At the DFT (PBEsol) level, Ac1 Ag2 B1 S4 (I222, orthorhombic) shows a formation energy of -0.9 eV per atom. According to PET-OMAD-S (machine-learned potential), GaCu3 (Pm-3m) has a formation energy of -0.1 eV per atom. According to PET-MAD-S 1.6 (machine-learned potential), Cu2 In6 La1 Y1 (Amm2, orthorhombic) has a formation energy of -0.4 eV per atom. According to mBEEF, Ru1 Sc1 Zn1 Zr1 (F-43m, cubic) has a formation energy of -0.5 eV per atom. According to optB88-vdW, Ga5PSb4 (Cm) (remark: doubtful: it includes the strain energy of another functional's geometry) has a formation energy of -0.2 eV per atom. According to DFT (PBEsol), ZnIn2SnN4 (I-42m) has a formation energy of 0.0 eV per atom. At the r2SCAN+SOC level, As1 P2 Ta2 Zr1 (Amm2, orthorhombic) shows a formation energy of -1.0 eV per atom. At the PET-MAD-S 1.6 (machine-learned potential) level, Au1 Cu2 Zn1 (Pmmm, orthorhombic) shows a formation energy of -0.1 eV per atom. At the MACE-MPA-0 (machine-learned potential) level, Ba1 Cu4 Pt2 (I4/mmm, tetragonal) shows a formation energy of -0.2 eV per atom. At the DFT-LDA level, S1 Se1 Te2 Ti2 (P3m1, trigonal) shows a formation energy of -1.0 eV per atom. At the DFT-LDA level, Ni1 Ta1 (P4/nmm, tetragonal) shows a formation energy of -0.3 eV per atom. According to r2SCAN+rVV10, MnFe2Ga3 (Cmmm) has a formation energy of -0.2 eV per atom. According to DFT-LDA, Mo2 Pt1 S8 Sn1 (P-6m2, hexagonal) (remark: doubtful: it includes the strain energy of another functional's geometry) has a formation energy of -0.5 eV per atom. At the BEEF-vdW level, Cl2 F1 Rb1 (P4/mmm, tetragonal) shows a formation energy of -1.5 eV per atom. At the LAK level, anti-CdI2-type Ti2O (P-3m1, trigonal) shows a formation energy of -2.0 eV per atom. At the LAK level, Ta6GaSb (Pm-3) shows a formation energy of -0.1 eV per atom. At the hybrid DFT (HSE06) level, Br1 I5 K2 Mn1 (I4mm, tetragonal) shows a formation energy of -1.0 eV per atom. According to DFT (PBEsol), C6 Ta5 Zr1 (P-3m1, trigonal) has a formation energy of -0.7 eV per atom. At the DFT (r2SCAN) level, KBiF6 (P312) (remark: doubtful: it relaxed to a cell whose proportions differ from the given one's by over 8%) shows a formation energy of -2.4 eV per atom. According to AM05, YAuZn2Ge (I4mm) has a formation energy of -0.5 eV per atom. At the hybrid DFT (HSE06) level, La4Ga2N (I4/mmm) shows a formation energy of -0.8 eV per atom. At the HSE06+D3(BJ) level, Pt2 S2 Se4 Sn1 (Cm, monoclinic) (remark: doubtful: it includes the strain energy of another functional's geometry) shows a formation energy of -0.5 eV per atom. At the DFT-LDA level, Bi1 Na2 Rb1 (Fm-3m, cubic) shows a formation energy of -0.4 eV per atom. According to DFT (r2SCAN), Al3 Mo2 Pt1 W2 (Cmm2, orthorhombic) has a formation energy of -0.2 eV per atom. At the DFT (PBEsol) level, LaSF (P63/mmc) shows a formation energy of -3.1 eV per atom. According to DFT-LDA, Cu4 Si1 (I4/m, tetragonal) has a formation energy of -0.1 eV per atom. According to HSE06+D3(BJ), Ga2 S4 Se1 (C2/m, monoclinic) has a formation energy of -0.6 eV per atom. At the hybrid DFT (HSE06) level, LiPd2Sn (Fm-3m) shows a formation energy of -0.8 eV per atom. According to hybrid DFT (HSE06), Ag1 Al6 Cu1 (Fm-3m, cubic) has a formation energy of 0.0 eV per atom. According to r2SCAN+D3(BJ), Be1 Se1 (P42/mnm, tetragonal) has a formation energy of -0.9 eV per atom. According to DFT (PBEsol), Ag1 As2 Sc3 Se2 (P-4m2, tetragonal) has a formation energy of -0.9 eV per atom. According to BEEF-vdW, Fe3GaZn2 (P6/mmm) (remark: not the ground state) has a formation energy of 0.1 eV per atom.